Task: estimate the PET-MAD-S 1.6 (machine-learned potential) result for tetragonal perovskite HfSrO3.
Answer: average volume per atom 13.7 A^3/atom